Task: estimate the r²SCAN+D4 result for monoclinic ordered GeSe0.5S0.5 [P2_1/m].
Answer: total magnetic moment per atom 0.00 Bohr magnetons per atom